First-principles data

According to rVV10, VWMo<sub>2</sub>S<sub>6</sub>Se<sub>2</sub> (space group No. 1) has an atomic volume of 19 Å³/atom. At the r²SCAN+D3(BJ) level, V<sub>3</sub>ZrS<sub>5</sub>Te<sub>3</sub> (space group No. 156) (with the lattice vectors of Hf<sub>3</sub>ZrS<sub>5</sub>Te<sub>3</sub>) shows a mean NN distance of 2.547 Å and an average distance from the V site to the atoms in its nearest-neighbour shell of 2.424 Å. At the r2SCAN level, A15 V3Pt (space group Pm-3n) (+2.4% biaxial strain in the (001) plane) shows an electronic DOS in a window of about ±0.2 eV centered on the Fermi energy of 1.389 states/eV per atom and an average in-plane stress (tensile positive) of 10.42 GPa. According to r2SCAN, Y<sub>3</sub>AgGa<sub>2</sub> (space group No. 123) has a volumetric mass density of 6.151 g/cc, a mean NN distance of 3.091 Å, a lattice parameter along the a axis of 3.537 Å, a cell length c of 11.09 Å and an average distance from the Y site to the atoms in its nearest-neighbour shell of 3.272 Å. At the GW (G0W0 from PBEsol) level, SiO2 (space group C2221) shows a theoretical VBM–CBM gap of 8.7 eV. As measured, SiO2 (amorphous, fused silica) has a band gap of 8.9 eV. According to HISS, WNb2 (space group P-1) (on the lattice of WMo2) has a theoretical VBM–CBM gap of 0.0 eV. At the r²SCAN-L level, fluorite-type CoSi2 (space group Fm-3m) (-3% uniaxial strain along [111]) shows an electronic DOS in a window of about ±0.2 eV centered on the Fermi energy of 0.344 states/eV per atom, a mean Fermi speed of 7.309 10⁵ m/s, an elastic strain energy of 9.735 meV atom⁻¹ and a σ<sub>uniaxial</sub> (tensile > 0) of -7.856 GPa. According to r²SCAN-L, NbRu2Al (space group Fm-3m) has an E<sub>f</sub> of -0.7 eV per atom.